Calculated properties

DFT-PBEsol predicts that AlFe in Pm-3m has a net magnetic moment μ of 0.34 μB/atom.
WC gives β-NiMn a net magnetic moment μ of 2.15 μB/atom.